DFT results

HF-covered Si(110):H (one H atop each top-layer Si atom, 4.8 adsorbed HF per nm²), removal of one surface atom as SiF3(g), 1.25 nm² cell by rev-vdW-DF2//r2SCAN+rVV10 (remark: not checked against measurements; a rebuilt layer, which a real surface needn't reach; an upper bound) → E_rem, lowest value among the sites found, any ligands sourced from the surface 2.96 eV
reaction Ru(dmpd)* → Ru* + dmpd* on Ru(0001), dmpd: 2,4-dimethylpentadienyl by rev-vdW-DF2 (remark: the barrier may be too low, as DFT didn't follow the whole path) → d_TS(Ru-C), breaking bond 2.88 Å, magnitude of the TS imaginary frequency with the slab atoms held fixed 27 cm^-1, net adsorbate charge at the transition state from Bader analysis -0.64 e, zero-point energy correction to the forward activation energy -0.06 eV